{"compound": "monoclinic HfO2", "space_group": "P21/c", "system": "S on O's site next to Ti on Hf's site, charge -2, spin 1, on the O site with 3 Hf at a mean 2.08 Å, about C1 symmetry, nucleus: Hf with 6 O at 2.02 to 2.29 Å and 1 S at 2.51 Å, 3.46 Å from the atom with the most spin", "method": "hybrid DFT (HSE06)", "remark": "hardly checked against measurements for such a metal; the isotropic part lacks core polarization", "¹⁷⁷Hf principal hyperfine coupling constant (smallest in magnitude) [MHz]": 9.13, "intermediate-magnitude principal value of the ¹⁷⁷Hf hyperfine tensor [MHz]": 9.33, "¹⁷⁷Hf principal hyperfine coupling constant (largest in magnitude) [MHz]": 9.98}